DFT results

With transition-state theory on rev-vdW-DF2//r2SCAN+rVV10, we obtain for the etch step (*Si)SiCl3 → *SiCl + SiCl2(g) (SiCl2 leaving; once the site has reacted with 2 HCl) on Si0.5Ge0.5(100)-(2×1), with one Cl on each dimer atom (1.22 nm² cell) (remark: r2SCAN+rVV10 missed its lab check on barriers; includes the strain of a crowded layer; one random arrangement of the alloy) a log10 of the rate constant of crossing the barrier in s⁻¹ (25 °C) of -9.6, a log10 of the rate constant of crossing the barrier in s⁻¹ (250 °C) of 0.1 and a log10 of the rate constant of crossing the barrier in s⁻¹ (600 °C) of 5.3.

With transition-state theory on ωB97M-V//r2SCAN+rVV10, we obtain for the reaction O-H* + O-Hf(OH)3* → (O)2Hf(OH)2* + H2O (condensation; following O-H* + HfCl4 → O-HfCl3* + HCl and then O-HfCl3* + H2O → O-HfCl2(OH)* + HCl and then O-HfCl2(OH)* + H2O → O-HfCl(OH)2* + HCl and then O-HfCl(OH)2* + H2O → O-Hf(OH)3* + HCl; the grafted Hf is bonded to one O and one OH of the surface) on amorphous SiO$_{2}$ with 4.1 OH/nm² (A = 1.45 nm² per surface cell) (remark: not checked against measurements; may be largely strain; one patch of a glass that a learned potential made; the products lie above the transition state) a log10 of the rate constant of crossing the barrier in s⁻¹ (100 °C) of 6.0, a log10 of the rate constant of crossing the barrier in s⁻¹ (200 °C) of 7.3, a log10 of the rate constant of crossing the barrier in s⁻¹ (300 °C) of 8.1 and a log10 of the rate constant of crossing the barrier in s⁻¹ (400 °C) of 8.7.